* YAG (Al₅Y₃O₁₂) in No. 230, barium-on-aluminum substitution (Ba(Al)), 24d site, 4-fold O coordination, mean distance 1.77 Å: hybrid DFT (HSE06) (remark: this charge state isn't settled) shortest Ba–O separation, defect charge +3 2.34 angstrom, off-center distance of the Ba dopant, charge state +3 0.61 angstrom, shortest Ba–O separation, defect charge +1 2.32 angstrom, off-center distance of the Ba dopant, charge state +1 0.69 angstrom, shortest Ba–O separation, defect charge -1 2.28 angstrom, off-center distance of the Ba dopant, charge state -1 0.02 angstrom